Simulation summary

Crystal & Symmetry & System & expt. & Theory & Remark & Result \\
\hline
amorphous Al2O3 with 7.2 OH per 100 Å² of surface & - & reaction OH* + OctPO3H2 → C8H18O3P* + H2O (OctPO3H2 = octylphosphonic acid), 2.22 nm² supercell, gas pressure 10 Pa & - & transition-state theory on r²SCAN+rVV10 & this method missed its lab check on sticking probabilities; includes a surface proton's move; no saddle was found; one patch of a glass that a learned potential made; other bonds change too; the path is probably at a poor site; the slab has a lower form; with estimated vibrations & log10(r_net / s⁻¹) per site at 150 °C, competing reactions neglected -2.4; log10(r_net / s⁻¹) per site at 250 °C, competing reactions neglected 1.3; log10(r_net / s⁻¹) per site at 350 °C, competing reactions neglected 3.5; log10(r_net / s⁻¹) per site at 450 °C, competing reactions neglected 4.1 \\
Ca–Rb pair (neutral atoms, isolated) & - & lowest state found, E(AB) − E(A) − E(B) & - & scalar-relativistic LDA & not checked against measurements & V(r = 1.2 Å) 66.85 eV; V(r = 1.3 Å) 47.05 eV; V(r = 1.4 Å) 33.54 eV; V(r = 1.5 Å) 24.02 eV; V(r = 1.6 Å) 17.28 eV; V(r = 1.8 Å) 9.154 eV \\
BHF2 adsorbate on Ir(211) & - & - & - & r²SCAN+rVV10//rev-vdW-DF2 & the same calculation in rev-vdW-DF2 missed its lab check on binding energies; some starts fell apart, so it may be short-lived & harmonic free energy of adsorption at 10 Pa and 200 °C 0.70 eV; harmonic free energy of adsorption at 10 Pa and 300 °C 0.90 eV; harmonic free energy of adsorption at 10 Pa and 400 °C 1.10 eV \\
reaction SiH(OSiH3)(g) + e⁻ → SiH⁻(g) + SiH3O(g) & - & - & - & ωB97M-V//ωB97X-D3(BJ) & not checked against measurements & thermochemical threshold at 0 K 4.19 eV \\
InGaZnO4 (IGZO) & P2/m & Li–F complex (Li_Zn–F_O), Ga and Zn ordered in rows, charge +1, spin 1/2, on the O site with 3 In and 1 Zn at a mean 2.12 Å, about Cs symmetry, nucleus: F with 1 Li at 2.08 Å and 3 In at 2.28 to 2.32 Å, part of the defect, 2.83 Å from the atom with the most spin & - & HSE06 & in a test radical the isotropic part was over 25% off the all-electron value & isotropic part of the fluorine-19 hyperfine coupling -2.51 MHz; anisotropic ¹⁹F hyperfine constant b (A∥ = a + 2b) 10.6 MHz \\
hydroxylated monoclinic HfO2 (-111) facet with 2.3 terminal OH and 2.3 μ-OH groups per nm² & - & surface O atom (bonded to 2 Hf, and to Hf of the adsorbate; 0.6 Å below the adsorbate-free surface's top heavy atom) beside the adsorbed product of the step O-H* + O-Hf(MeCp)2(OMe)* → (O)2Hf(MeCp)2* + MeOH (earlier: Hf(MeCp)2Me(OMe) binds at O-H and loses Me as CH4), θ = 0.76 nm⁻² & - & r²SCAN ΔSCF on r²SCAN+rVV10 geometries & its lab check passed, but had no case like this; the product may have lower forms & O 1s XPS binding energy referred to the vacuum level of the surface before adsorption and calibrated to a single measured peak 535.21 eV; O 1s core-level shift with respect to the substrate line 0.01 eV; initial-state part of BE(O 1s) − BE(substrate O 1s) 0.04 eV; ΔBE_final(O 1s) vs. substrate peak -0.03 eV \\
an adlayer of NH2 on Si-terminated HfSi(210) (axes b < c < a) & - & 1.07 nm² cell & - & rev-vdW-DF2 & the surface itself rearranges; at best metastable in rev-vdW-DF2 & work function Φ at 13.1 nm⁻² 2.79 eV; average net Bader charge on each adsorbate at 13.1 nm^-2 -0.67 e \\
rupture of the Si–N linkage of Si(NH2)3-NH2, a molecular model of silicon nitride, by HF together with acetic acid in aqueous medium & - & 3 additional explicit water molecules, 1 M preassociated etchant, associative pathway & - & PBE0-D3(BJ)/SMD//B3LYP-D4 & this method missed its lab check; the change with temperature is unreliable; ωB97M-V's Si-N barriers are far below those from measured etch rates & log₁₀(k_TST/s⁻¹) per bond (80 °C, [preassociated etchant] = 1 M) 6.8 \\
amorphous In-Ga-Zn oxide (In:Ga:Zn = 3:1:1) & - & O atom (neighbours Ga at 1.85 Å (which has 4 O), In at 2.09 Å (6 O), In at 2.10 Å (6 O)), defect-free, quenched sample 1, 1 eV broadening, energy scale calibrated to ZnO's measured peak & - & r²SCAN with half a core hole & not checked against measurements; a learned potential made the glass & maximum cross-section σ_max of the 1st of 2 O K-edge absorption peaks 0.87 Mb; absolute height of the 2nd of 2 peaks in the oxygen K-edge absorption spectrum 1.31 Mb \\
rearranged form of amorphous Si3N4 with NH2 and NH & - & one impact of a neutral 25 eV Ar atom, incident along the normal, aimed at a point 0.1 Å from the highest Si atom, on a line that passes 0.60 Å from H 0.7 Å above the top and 0.66 Å from N at the top, slab at 0 K & - & r²SCAN molecular dynamics & one trajectory, not a mean; a learned potential made the glass & largest depth attained by Ar along the inward normal from the uppermost host atom (negative above it) 0.25 Å; distance of closest approach between the projectile and any H atom 1.61 Å; distance of closest approach between the projectile and any N atom 1.78 Å; distance of closest approach between the projectile and any Si atom 2.13 Å \\
amorphous oxide with a metal composition of In:Ga:Zn = 2:1:2 & - & O atom (bonded to 2 In, 1 Ga and 1 Zn; 3.89 Å from the defect) at an O vacancy (charge 0; the missing O was bonded to 2 In and 2 Zn; nearest metals In at 2.0 Å, In at 2.2 Å, Zn at 2.6 Å, Zn at 3.1 Å and In at 3.7 Å) & - & LAK on r²SCAN geometries & such values missed their lab check; a learned potential made the glass; it may ionize in a larger cell & NQCC C_Q for ¹⁷O 1.03 MHz \\
the reaction cyclo[CH(SiH3)CHCHCHCH]* → cyclo[CH(SiH2)CHCHCHCH]* + H* on Sc/Si-terminated ScSi(010) (axes c < a < b) & - & - & - & r²SCAN+rVV10//rev-vdW-DF2 & the same calculation in rev-vdW-DF2 missed its lab check; the program warned about an electronic state & intrinsic activation energy of the surface step, from the adsorbed reactant 0.36 eV; apparent activation energy relative to the gas-phase reactant -1.93 eV \\
D022-TiGa3 & I4/mmm & - & a = 3.789, c = 8.734 Å (D022) & PBEsol & - & cell length a 3.7466 Å; lattice constant c 8.6763 Å \\
N_2O≡Si dangling bond near the Si(001)/Si4O5N2 interface & - & 4.1 Å into the amorphous Si4O5N2 from interface 1, total charge 0, reaction: Si-H + HF → Si-F + H2 & - & HISS & one path at one site in one model; an end point may not be fully relaxed; the path dips below its end; the products have a lower arrangement; not checked against measurements & energy of the final state with respect to the neutral passivated site alone and a free HF molecule -1.02 eV \\
O on S's site beside a vacancy of S in the same plane in free-standing monolayer 2H-MoS2 & - & - & - & rev-vdW-DF2 & not checked against measurements & E_form (neutral) relative to the isolated O2 molecule and α-S 1.44 eV \\
zinc-blende GeSi & - & substitutional Bi on the Ge site (Bi_Ge), dopant-favourable growth limit, (Δμ_Bi, Δμ_Ge) = (0, 0) eV with respect to the elements & - & r²SCAN with HSE06 band edges & not checked against measurements & ΔEf(q = +1) with the Fermi energy at the VBM 0.99 eV; ΔEf(q = -1) with the Fermi energy at the VBM 3.42 eV; formation energy for EF in the middle of the band gap 1.54 eV \\